Calculated properties

CoCu [P-3m1] / MACE-MPA-0 (machine-learned potential) / elastic constant C44 49.06 GPa / Poisson's ratio (Hill average) 0.325 / longitudinal speed of sound in a polycrystal 5.219 km/s / transverse speed of sound in a polycrystal 2.659 km/s / elastic Debye temperature 394.1 K
Co4Cu3Ag [P-6m2] / EAM (force field) / elastic constant C44 36.47 GPa / highest zone-centre vibration of the computed cell 272.4 cm⁻¹ / energy of mixing from CoAg and CoCu in the P-6m2 structure 25.20 meV/atom